Calculated properties

When vacancy-ordered double perovskite Cs2ZrCl6 (111) on trigonal CaCd2As2 (0001) is calculated with r2SCAN+rVV10, the work of separation is 0.318 J/m², the shortest distance across is 3.08 Å and the interface dipole is -0.831 eV.
When rhombohedral BaSiF6 (11-20) on tetragonal CuGaS2 (101) is calculated with r2SCAN+rVV10, the work of separation is 0.249 J/m², the shortest distance across is 2.06 Å and the interface dipole is -0.851 eV.
We ran r2SCAN+rVV10 on hexagonal Li3P (0001) on tetragonal PtS (100) and found that its work of separation is 1.94 J/m², its shortest distance across is 2.19 Å and its interface dipole is -2.04 eV.
We ran r2SCAN+rVV10 on α-Al (110) on cubic MgAl2O4 (110) (remark: this method failed a lab check: work of separation) and found that its work of separation is 1.48 J/m².
When Fm-3m Co2MnGa(100) on P4/nmm LaSF(001) is calculated with r2SCAN+rVV10 (remark: this method failed a lab check: work of separation), the work of separation is 2.57 J/m².
We ran r2SCAN+rVV10 on face-centered cubic Ag (111) on cubic Li2Se (111) (remark: this method failed a lab check: work of separation) and found that its work of separation is 0.599 J/m².
When α-Th (100) on α-W (100) is calculated with r2SCAN+rVV10, the work of separation is 4.31 J/m², the shortest distance across is 2.85 Å and the contact potential is -0.786 eV.
We ran r2SCAN+rVV10 on Pbcn Mo2C(010) on Pm-3m HoRh(110) and found that its work of separation is 3.56 J/m² and its shortest distance across is 2.04 Å.
When tetragonal Y2BiO2 (103) on hexagonal WC (10-10) is calculated with r2SCAN+rVV10, the work of separation is 1.65 J/m², the shortest distance across is 1.48 Å and the contact potential is -1.65 eV.
When orthorhombic Mg2SiO4 (101) on cubic GaAs (100) is calculated with r2SCAN+rVV10, the work of separation is 1.41 J/m², the shortest distance across is 1.85 Å and the interface dipole is -1.89 eV.
When hexagonal BN (0001) on cubic BaSnO3 (100) is calculated with r2SCAN+rVV10, the work of separation is 0.654 J/m², the shortest distance across is 1.54 Å and the interface dipole is -0.262 eV.
When orthorhombic Ba2ZnBi2 (010) on cubic Rb2SnCl6 (100) is calculated with r2SCAN+rVV10, the work of separation is 0.306 J/m², the shortest distance across is 3.40 Å and the interface dipole is -0.126 eV.
We ran r2SCAN+rVV10 on P213 RuGe(100) on C2/m HgCdO2(11-1) and found that its work of separation is 1.36 J/m², its shortest distance across is 1.83 Å and its interface dipole is 0.157 eV.
We ran r2SCAN+rVV10 on Ia-3 La2O3(110) on I-42d CuGaS2(101) and found that its work of separation is 1.18 J/m², its shortest distance across is 1.81 Å and its interface dipole is -2.68 eV.
We ran r2SCAN+rVV10 on orthorhombic NiSi (001) on TiO2 (100) [P42/mnm] (remark: this method failed a lab check: work of separation) and found that its work of separation is 1.26 J/m².
When orthorhombic Ca2SnO4 (101) on cubic Ge (110) is calculated with r2SCAN+rVV10, the work of separation is 1.16 J/m², the shortest distance across is 1.78 Å and the interface dipole is -1.74 eV.